Computed values

When barium metavanadate (C2/m) is calculated with DD-r2SCANH+SOC, the computed minimum direct energy gap is 5.921 eV. When Be2CdZn3Te6 (P3m1) (+3% shear strain between [1-100] and [11-20]) is calculated with optPBE-vdW, the computed minimum direct energy gap is 1.027 eV. When Cl (Cmce) is calculated with HISS, the computed minimum direct energy gap is 5.180 eV. When Mg3BN3 (P63/mmc) (-3% biaxial strain in the (0001) plane) is calculated with HSE06, the computed minimum direct energy gap is 2.966 eV, the ΔE vs. the undeformed cell is 17.69 meV atom⁻¹ and the avg. in-plane stress (+ = tension) is -8.010 GPa. When VRhSn (F-43m) (at the lattice parameters of TaRhSn) is calculated with rMGGAC (remark: doubtful: the run may have ended in a false, metastable or unconverged electronic or spin state), the computed minimum direct energy gap is 1.145 eV. We ran HSE06 on Ca6HfS8 (Fm-3m) and found that its computed minimum direct energy gap is 3.284 eV. We ran MGGAC on MgGa2GeN4 (I-42m) (on the lattice of MgAl2GeN4) and found that its computed minimum direct energy gap is 3.316 eV. When MgHgTe2 (Pmn21) is calculated with HSE06, the computed minimum direct energy gap is 1.285 eV.